DFT results

- gaseous Rh(NH2)3, name: triamidorhodium: ωB97M-V//ωB97X-D3(BJ) Rh(5s) character of the attached electron's orbital at the anion's equilibrium geometry 9 %, N(2s) character of the attached electron's orbital at the anion's equilibrium geometry 6 %
- O-transfer channel of the gas-phase Pt(CH2CHCH2)2 + N2O reaction leading to PtO(CH2CHCH2)2 + N2: PW6B95-D3(BJ)//ωB97X-D3(BJ) (remark: the same calculation in ωB97M-V missed its lab check on activation energies; a far lower saddle may exist) activation enthalpy at 298 K relative to the separated reactants on the singlet surface 199.1 kJ/mol
- interstitial O near the interfaces of the HfO2/SiO2/Si(110) structure, 0.0 Å into the amorphous SiO2 from interface 1, the upper (110) face of Si against SiO2, bonded to 2 Si at charge +2, bonded to 2 Si at charge 0: HSE06 hybrid DFT (remark: one site in one model; shallow levels aren't counted) stable charge state throughout the Si band gap 0.00 e
- amorphous 2:1:3 indium-gallium-zinc oxide, O atom (bonded to 1 In, 1 Ga and 1 Zn; 3.03 Å from the defect) at an O vacancy (charge +2; the missing O was bonded to 2 Ga and 2 Zn; nearest metals Ga at 1.9 Å, Zn at 2.4 Å, Ga at 2.4 Å, Zn at 2.5 Å and Zn at 3.6 Å): HSE06 on r2SCAN geometries (remark: such values missed their lab check; a learned potential made the glass; includes a lasting rearrangement of the glass) ¹⁷O quadrupole coupling C_Q (eQV_zz/h) 5.65 MHz
- θ-Al2O3, Mg–F defect pair (MgAl–FO), charge -1, spin 1/2, on the O site with 3 Al at a mean 1.83 Å and the Al site with 6 O at a mean 1.93 Å, about C1 symmetry, nucleus: O with 3 Al at 1.77 to 1.80 Å, 1.77 Å from the atom with the most spin: DD-PBE0 on HSE06 geometries (remark: this charge is never the stable one) ¹⁷O Fermi contact term -164 MHz, electron–nuclear dipolar coupling constant T for ¹⁷O (A∥ = A_iso + 2T) -12.3 MHz, ¹⁷O quadrupolar coupling constant CQ 2.90 MHz, local spin population from Voronoi analysis 0.092 electrons
- amorphous Ga-Zn mixed oxide with a molar Ga-to-Zn ratio of 1:1, O atom (bonded to 1 Ga and 2 Zn; to 2 Ga and 2 Zn without the defect; 3.22 Å from the defect) at an O vacancy holding two H (charge +2; as one H on metal and a hydroxyl; the missing O was bonded to 1 Ga and 2 Zn; nearest metals Ga at 1.7 Å, Zn at 2.1 Å, Zn at 2.1 Å, Zn at 2.9 Å and Zn at 3.8 Å): LAK on r2SCAN geometries (remark: such values missed their lab check; a learned potential made the glass) ¹⁷O quadrupole coupling C_Q (eQV_zz/h) 3.81 MHz
- polar Pca2₁ phase of HfO2 with 6.25 cat.% Lu and compensating vacancies on 1.56% of O sites, clamped to the polar phase's (001) plane at -2% biaxial strain, in its own lowest orientation, one quasi-random Hf30Lu2O63 cell: HSE06 on r2SCAN+rVV10 geometries (remark: not checked against measurements) relative energy with respect to the ferroelectric Pca2_1 film -35.1 meV per formula unit
- amorphous In-Ga mixed oxide with a molar In-to-Ga ratio of 2:1, In atom (bonded to 6 O at 2.10 to 2.30 Å), defect-free, quenched sample 8: r2SCAN with semicore states (remark: such values missed their lab check, which had only other elements; a learned potential made the glass) ¹¹⁵In C_Q 249 MHz